Calculated properties

We ran r2SCAN on ZrRhIrSn (I-4m2) and found that its Sn 5s PDOS per atom integrated over occupied states is 1.3, its Sn 5s-band center vs. E_F (occupied states) is -9.13 eV, its Sn 5p PDOS per atom integrated over occupied states is 2.8 and its Sn 5p-band center vs. E_F (occupied states) is -4.51 eV. We ran r2SCAN+rVV10 shifted to the HSE06 gap on HfP2S7 (Fddd) and found that its refractive index along the a axis at 589 nm is 2.40, its index of refraction for b-polarized light (589 nm) is 2.54 and its c-axis refractive index at 589 nm is 2.65. We ran r2SCAN on Ag5Zn6Al (Immm) and found that its V/N is 15.4 Å3/atom. When NaCu3ZrTe4 (P-43m) is calculated with HSE06, the computed min. direct gap is 2.80 eV, the computed SOC-corrected band gap is 2.24 eV and the computed smallest same-k valence-to-conduction gap with SOC is 2.77 eV. When CaLa2InC (P4/mmm) is calculated with r2SCAN, the free-carrier plasma frequency is 3.16 eV, the rms band velocity at the Fermi level is 3.24 ×10⁵ m/s, the product of resistivity and mean free path is 17.1 ×10⁻¹⁶ Ω m², the plasma frequency along the direction where it is lowest is 3.01 eV, the highest plasma frequency ω_p in any direction is 3.23 eV and the ρλ product along the best axis is 17.0 ×10⁻¹⁶ Ω m². We ran r2SCAN on Sc2Rh3In (P-3m1) and found that its Sc 3d PDOS per atom integrated over occupied states is 1.8, its Sc 3d-band center vs. E_F (occupied states) is -2.78 eV, its Rh 4d PDOS per atom integrated over occupied states is 8.4, its Rh 4d-band center vs. E_F (occupied states) is -2.84 eV, its In 5s PDOS per atom integrated over occupied states is 1.1 and its In 5s-band center vs. E_F (occupied states) is -6.71 eV. We ran r2SCAN+U on K2CdNiF6 (Fm-3m) and found that its mean Bader effective charge Q_B of K is 0.90 e, its mean Bader effective charge Q_B of Cd is 1.50 e, its mean Bader effective charge Q_B of Ni is 1.49 e and its mean Bader effective charge Q_B of F is -0.80 e. We ran r2SCAN on ScFeGa (Amm2) and found that its Sc 3d PDOS per atom integrated over occupied states is 1.9, its Sc 3d-band center vs. E_F (occupied states) is -1.67 eV, its Fe 3d PDOS per atom integrated over occupied states is 6.8, its Fe 3d-band center vs. E_F (occupied states) is -2.30 eV, its Ga 4s PDOS per atom integrated over occupied states is 1.1 and its Ga 4s-band center vs. E_F (occupied states) is -6.93 eV.